DFT results

compound & system & theory & remark & segregation energy from a substitutional site in bulk Cu (negative if bound) [eV] \\
\hline
solute Mg at the Σ9 (111)/($\bar{1}$$\bar{1}$5) asymmetric grain boundary ([1$\bar{1}$0] tilt axis) in fcc copper & substitutional at the most open Cu site, one solute per 1.00 nm² & r2SCAN & this method missed its lab check & -0.47 \\